crystal & symmetry & method & result & observed \\
\hline
Cu$_2$F$_3$ & Imm2, orthorhombic & r²SCAN+U & cell volume per atom 12.2 Å³ per atom & - \\
AgCl$_8$Na$_3$Tl$_3$ & C2/m, monoclinic & r²SCAN+rVV10 & average volume of sodium atoms by Bader partitioning 9.1 Å^3; average volume of thallium atoms by Bader partitioning 31.1 Å^3; average volume of silver atoms by Bader partitioning 16.9 Å^3; average volume of chlorine atoms by Bader partitioning 32.1 Å^3 & - \\
Ac$_2$Rb$_3$Te$_6$Y & C2/m, monoclinic & r²SCAN+rVV10 & NN Y–Te separation 3.14 angstrom; NN Ac–Te separation 3.33 angstrom; NN Rb–Te separation 3.61 angstrom & - \\
trivanadium pentoxide & P$\bar{1}$, triclinic & r²SCAN+U & Curie temperature (Tc) 131 K; molecular-field ordering temperature 213 K; Weiss temperature 178 K; magnon energy bandwidth 157 meV; magnon stiffness 72 meV Å²; micromagnetic exchange stiffness 1.8 pJ/m & V3O5 (C2/c): Curie-Weiss temperature -97 K (fit above the metal-insulator transition) \\
CaMn$_2$O$_{12}$Sr$_3$Ti$_2$ & Cmm2, orthorhombic & r²SCAN+U & hole eff. mass (a direction) 1.8 m0; hole effective mass along [010] 1.9 m0; hole effective mass along c 1.9 m0 & - \\
AgAsO$_4$Pb & P$\bar{1}$, triclinic & r2SCAN & conduction-band density-of-states effective mass 1.1 m0; conduction-band effective DOS at 300 K 2.9e+19 cm^-3; ΔE to next CB 0.53 eV; hole effective mass m$_p$* 3.0 m0; m$_h$* (DOS) 4.5 m0; effective density of states in the valence band at 300 K 2.4e+20 cm^-3 & - \\
In$_2$La$_5$Ru$_3$ & I2$_1$3, cubic & r2SCAN & number of 5d electrons per lanthanum atom in filled states 2.1; lanthanum 5d band centre (filled states only, Fermi level at zero) -1.87 eV; number of 4f electrons per lanthanum atom in filled states 0.2; lanthanum 4f band centre (filled states only, Fermi level at zero) -1.40 eV; number of 4d electrons per ruthenium atom in filled states 7.4; ruthenium 4d band centre (filled states only, Fermi level at zero) -1.82 eV & - \\
As$_4$K$_2$Mg$_3$Si & C222, orthorhombic & r²SCAN+rVV10 & formation energy relative to the convex hull 10 meV per atom; atomisation energy per atom 3.11 eV/atom; volumetric mass density 3.12 g/cc & - \\
Ca$_2$MgSn$_5$ & Pbam, orthorhombic & r2SCAN & enthalpy of formation -0.38 eV/atom & - \\
Zr2Co3Ge & P63/mmc & r2SCAN & number of 4d electrons per zirconium atom in filled states 3.2; zirconium 4d band centre (filled states only, Fermi level at zero) -2.47 eV; number of 3d electrons per cobalt atom in filled states 7.9; cobalt 3d band centre (filled states only, Fermi level at zero) -1.84 eV; number of 4s electrons per germanium atom in filled states 1.4; germanium 4s band centre (filled states only, Fermi level at zero) -9.78 eV & - \\
C$_{14}$H$_{10}$O$_4$Sn & P$\bar{1}$, triclinic & HSE06 & calculated direct gap E$_g$^dir 3.03 eV; calculated band gap with SOC 3.01 eV; calculated minimum direct band gap with spin-orbit coupling 3.02 eV & - \\
Ag5In4 & P-1 & r2SCAN & enthalpy of formation 0.00 eV/atom & - \\